Simulation summary

layered hexagonal (held flat) AlN with Sc on 25% of the cation sites, clamped to the wurtzite phase's (0001) plane at 0% biaxial strain, one quasi-random Al36Sc12N48 cell by r2SCAN+rVV10 → effective coordination number around Al 3.5, average bond distance of Al to its bonded neighbors 1.848 Å, effective coordination number around Sc 4.4, average bond distance of Sc to its bonded neighbors 2.037 Å, effective coordination number around N 3.6, average bond distance of N to its bonded neighbors 1.884 Å